LDA on PBEsol geometries run on molybdenum (Mo) [Im-3m], Mn randomly substituted for Mo, 3.0 per 100 host sites, ferromagnetic initial configuration finished: mean absolute value of the on-site magnetic moments m_i = 0.05 μB, max. abs. site magnetic moment = 1.70 μB
r²SCAN run on a-InGaZnO (In:Ga:Zn = 2:1:3), Zn atom (bonded to 4 O; 3.31 Å from the defect) at an O vacancy holding one H (charge -1; as H on metal; the missing O was bonded to 1 Ga and 3 Zn; nearest metals Ga at 1.8 Å, Zn at 1.9 Å, Zn at 2.5 Å, Zn at 2.9 Å and Zn at 3.3 Å) (remark: not checked against measurements; a learned potential made the glass; it may ionize in a larger cell; metals trap two of the electrons, and in HSE06 such forms are almost never as stable as charge +1; without the cell's charged background, about 0.2 eV higher per unit of positive charge; with the core hole its sign may differ) finished: initial-state Zn 1s binding energy relative to the average for zinc in the defect-free film = -0.24 eV, change in the atom's initial-state Zn 1s binding energy on introducing the defect = -0.01 eV
r²SCAN run on amorphous InZnO_x (In/Zn = 1/5), Zn atom (bonded to 4 O; 3.36 Å from the defect) at an O vacancy (charge +2; the missing O was bonded to 2 In and 2 Zn; nearest metals Zn at 2.0 Å, In at 2.4 Å, Zn at 2.6 Å, In at 2.9 Å and Zn at 3.3 Å) (remark: not checked against measurements; a learned potential made the glass; without the cell's charged background, about 0.2 eV higher per unit of positive charge; with the core hole its sign may differ) finished: initial-state Zn 1s binding energy relative to the average for zinc in the defect-free film = 0.07 eV, change in the atom's initial-state Zn 1s binding energy on introducing the defect = 0.10 eV
rev-vdW-DF2 run on atomic N on the Ru(10-11) surface, the most weakly bound atom of an adsorbed layer of 4.5 N atoms/nm² (3 per cell), with the others left on the surface, most stable site finished: max. host atom displacement (combined effect of all N in the cell) = 0.18 angstrom, total host strain energy E_strain from all N atoms in the cell = 0.52 eV
r²SCAN+rVV10 run on short-circuited Ru(0001)/ZrO2(111)/Ru(0001) capacitor with a polar Pca2_1 film, 8 cation planes thick, hcp Ru strained to fit the film, abrupt single-domain model, polarization counted from cubic fluorite, at the interface that the polarization points away from (remark: not checked against measurements) finished: number of contacts per unit area between film O and electrode Ru atoms = 10.9 per nm², minimum distance between O in the film and Ru in the electrode = 1.98 angstrom, interatomic distance averaged over O(film)···Ru(electrode) contacts = 2.17 angstrom, number of contacts per unit area between film Zr and electrode Ru atoms = 32.8 per nm², minimum distance between Zr in the film and Ru in the electrode = 2.95 angstrom, interatomic distance averaged over Zr(film)···Ru(electrode) contacts = 3.44 angstrom
r²SCAN on HSE06 geometries run on zircon-type ZrSiO4, N_O-F_O associate, charge -1, spin 1/2, about Cs symmetry, nucleus: Zr with 7 O at 2.15 to 2.32 Å and 1 F at 2.26 Å, with the most spin (remark: this charge is never the stable one) finished: ∫(ρ↑ − ρ↓) dV over the atom's Voronoi cell = 0.643 electrons
r²SCAN on r²SCAN+rVV10 geometries run on AlN(10-10) surface with every topmost Al capped by one NH2 and every topmost N by one H, Zn atom (in C2H5Zn; bonded to C, and to 2 N of the surface) of the adsorbed product of the step N-H* + ZnEt2 → N-ZnEt* + C2H6, 1.08 nm⁻² coverage (remark: the product may have lower forms) finished: ground-state QTAIM charge of Zn = 0.93 e, Bader charge of Zn with the core hole (hole charge included) = 1.47 e, change in adsorbate Bader electron population from the ground state to the core-hole state (overestimates electron transfer) = 0.27
r²SCAN run on 3C-silicon carbide, C_Si-B_Si associate, 3C polytype, charge +1, Cs symmetry, local vibrational mode: the 5th highest of 6, mostly of atoms other than the defect's C and B, in a phonon gap (remark: the structure may be metastable in r2SCAN) finished: fraction of the mode's kinetic energy on a C atom 1.64 Å from the defect's B atom (largest fraction among 3 such atoms) = 0.38, mode KE fraction on one C at 1.64 Å from defect B (2nd highest of 3 values) = 0.12, 3rd highest kinetic energy distribution (KED) fraction among the 3 carbon atoms 1.64 Å from the defect's boron = 0.12, fractional contribution of the defect's boron atom to the kinetic energy of the mode = 0.08
ωB97M-V//ωB97X-D3(BJ) run on the gas-phase dissociative electron attachment e⁻ + IrCp(NCMe) → IrCp⁻ + MeCN, NCMe: acetonitrile (remark: not checked against measurements) finished: thermodynamic energy threshold E_thr at 0 K = 1.83 eV
r²SCAN ΔSCF on r²SCAN+rVV10 geometries run on TiSi2(001) (Strukturbericht C54, clean surface), C atom (bonded to H and 2 C, and to Ti of the surface) of intact adsorbed RuCp2, 0.64 nm⁻² coverage (remark: not checked against measurements; the thin slab distorts; the surface is metastable, as it has a lower form; partly dissociated, with a bond stretched by over 18%; a bond of the surface opens) finished: C 1s CLS (reference: C bonded to H, 2 C and Ru in RuCp2 gas, adsorbate-free surface WF added) = -2.63 eV, initial-state part of the C 1s shift (relative to C bonded to H, 2 C and Ru in gaseous RuCp2, after adding the adsorbate-free surface's work function) = -0.43 eV, final-state (screening) part of the C 1s shift (relative to C bonded to H, 2 C and Ru in gaseous RuCp2, after adding the adsorbate-free surface's work function) = -2.20 eV
r²SCAN run on cubic cadmium telluride, V_Te-Na_Cd associate, charge -1, atom: Te with 3 Cd at 2.80 Å and 1 Na at 3.04 Å, 3.0 Å from the defect finished: Te Bader charge q (ground state) = -0.72 e, Δq_Bader(Te) relative to the pristine bulk = -0.11 e
ωB97M-V//r²SCAN+rVV10 run on NH2 at the OH-terminated Si(111) surface, one OH per topmost Si, undissociated, 0.87 molecules/nm² (remark: not checked against measurements; an idealized termination) finished: adsorption energy, negative when adsorption is favourable = -1.91 eV
r²SCAN run on gold diffusion along the CSL heterointerface of Rh(111) and O-terminated low-quartz SiO2(0001), 13:4 heterointerface supercell, azimuthal angle 13.9°, misfit strain of -1.5% and -1.5% accommodated in SiO2 (remark: this method missed its lab check; an idealized interface) finished: activation energy for diffusion along [-101] (including any defect formation energy) = 2.82 eV, activation energy for diffusion along [1-21] (including any defect formation energy) = 2.82 eV, activation energy in the easiest direction minus the bulk value = -0.62 eV, Q_gb,min − Q_bulk + E_seg = -1.48 eV
GGA-PBEsol run on nickel monosilicide (NiSi) [Pnma], Cl randomly substituted for Si, 3.1 defects per 100 lattice sites, i.e. 6% of the Si sublattice finished: typical d_NN(Cl–Cl) = 4.61 angstrom, typical nearest-neighbor distance from Cl to Si = 2.88 angstrom, typical nearest-neighbor distance from Cl to Ni = 2.23 angstrom, typical d_NN(Si–Si) = 2.64 angstrom, typical nearest-neighbor distance from Si to Ni = 2.27 angstrom, typical d_NN(Ni–Ni) = 2.63 angstrom
ωB97M-V//ωB97X-D3(BJ) run on reactant complex (RC) of the protolysis Zr(NH2)F3(g) + NH3(g) → Zr(NH2)2F2(g) + HF(g), singlet spin state (remark: not checked against measurements) finished: 298 K enthalpy referenced to the isolated reactants = -84.7 kJ/mol
GGA-PBEsol run on diffusion of the pair of substitutional Ta and a vacancy on Al sites along the Σ5 (310)[001] symmetric tilt grain boundary in CsCl-type IrAl (remark: not checked against measurements) finished: E_segr vs the same defect in bulk IrAl (<0 = bound) = -1.22 eV
HSE run on LiNbO3-type lithium tantalate, Nb_Li center (remark: less sure for a partly filled d or f shell; a charge may not be stable; the host's gap is unsure) finished: (-/0) level relative to the valence band maximum = 4.82 eV, (-/0) level's depth below the conduction band minimum = 0.61 eV, (2-/-) level relative to the valence band maximum = 4.83 eV, (2-/-) level's depth below the conduction band minimum = 0.59 eV
LAK on r²SCAN geometries run on amorphous In-Zn oxide (In:Zn = 2:1), O atom (bonded to 2 In and 2 Zn; 3.33 Å from the defect) at interstitial H (charge -1; as H on metal; nearest metals In at 1.9 Å, In at 2.0 Å, Zn at 2.5 Å, Zn at 2.8 Å and In at 3.0 Å) (remark: such values missed their lab check; a learned potential made the glass; usually not the lowest form at this charge) finished: ¹⁷O quadrupolar coupling constant C_Q = 2.51 MHz
ωB97M-V without VV10//ωB97X-D3(BJ) run on gaseous Ga(NH2)(NHtBu)2, name: amidobis(tert-butylamido)gallium finished: dipole moment μ = 0.74 D
HSE06 on r²SCAN geometries run on amorphous InGaO_x (In/Ga = 1/1), O atom (bonded to 1 In and 2 Ga at 1.84 to 2.07 Å), defect-free, melt-quenched sample 8 (remark: such values missed their lab check; a learned potential made the glass) finished: ¹⁷O quadrupolar coupling constant C_Q = 6.21 MHz
a mean-field microkinetic model on r²SCAN+rVV10//rev-vdW-DF2 (worse than guessing on published processes) run on thermal ALD of TiSi on Si-terminated TiSi(210) (axes b < c < a) from Ti(N(CH3)2)3Cp, then SiH2Cl2, doses: 10 Pa for 2 s then 100 Pa for 10 s, with 5 s purges (remark: this model missed its lab check; the model has no sink for the precursor's carbon, so any that stays limits growth; some by-products' volatility is assumed; no growth of TiSi, with solid SiC favoured; that may be false, as this functional puts deposition too far uphill) finished: net number of Si atoms deposited per unit area per cycle at 100 °C = 0.00 atoms/nm², net number of Ti atoms deposited per unit area per cycle at 100 °C = 0.00 atoms/nm², net number of Si atoms deposited per unit area per cycle at 400 °C = 0.00 atoms/nm², net number of Ti atoms deposited per unit area per cycle at 400 °C = 0.00 atoms/nm²
RPBE//r²SCAN+rVV10 run on initially bare bixbyite In2O3(111), after adsorbing 6.8 H per nm², 1.78 nm² cell (remark: a rebuilt layer, which a real surface needn't reach; electrons probably enter the slab's conduction band, so it's sensitive to the cell and method) finished: shift of the vacuum level from the unmodified surface, relative to the potential deep in the slab = -1.09 eV
RPBE on rescaled r²SCAN geometries run on rhodium silicide (RhSi) [Pnma], I_i center, competing low-energy geometry, I_Si plus the kicked-out Si in an off-lattice position, I coordination: 6 Rh + 3 Si, d(I–nearest ideal Si site) = 0.10 Å (remark: not checked against measurements; the lowest interstitial has a host atom off its site, which may take a high barrier to reach; the small cell strains the interstitial, raising its energy) finished: energy above the r2SCAN ground-state configuration (I coordinated by 6 Rh and 4 Si, host Si displaced from its lattice position, ZPE not included) = 0.04 eV
HSE run on monoclinic zirconium dioxide, Y_Zr-Ge_Zr associate, charge 0, spin 1/2, about C1 symmetry, nucleus: Zr with 7 O at 2.02 to 2.36 Å, 2.12 Å from the atom with the most spin (remark: a lower, rearranged state exists; the isotropic part is numerically unsure by about 3 MHz; the isotropic part lacks core polarization) finished: smallest-magnitude principal value of the ⁹¹Zr hyperfine tensor = 13.1 MHz, zirconium-91 principal hyperfine coupling (intermediate in magnitude) = 15.4 MHz, A(⁹¹Zr) principal value (largest in magnitude) = 16.2 MHz